Simulation summary

| compound | theory | remark | lowest-barrier direction's hop activation energy [eV] |
|---|---|---|---|
| one adsorbed Pb atom on an Cu(100) substrate | DFT-PBEsol | the same calculation in r2SCAN+rVV10 missed its lab check on barriers | 0.370 |